{"formula": "clean In0.5Ga0.5As(110) surface", "case": "surface As atom (bonded to 2 Ga and In, and to Hf of the adsorbate; 0.5 Å below the adsorbate-free surface's top heavy atom) beside intact adsorbed HfCl4, coverage 0.69 × 10¹⁴ cm⁻²", "xc": "HSE06 ΔSCF on r²SCAN+rVV10 geometries", "remark": "its lab check passed, but had no case like this; the alloy is an ordered stand-in", "XPS chemical shift of As 3d5/2 from the substrate component [eV]": 0.28}